Simulation summary

## YPd<sub>2</sub>Al in P6<sub>3</sub>/mmc
PET-MAD-S 1.6 (machine-learned potential) results
average volume per atom: 19 A^3/atom